{"formula": "MgZr2Rh", "sg": "P4mm", "case": "P = 6 GPa", "xc": "CHGNet 0.3.0 (machine-learned potential)", "mean atomic volume [Å^3/atom]": 18.8}
{"formula": "Ti6InPb", "sg": "Pm-3", "xc": "N12", "mean atomic volume [Å^3/atom]": 17.7}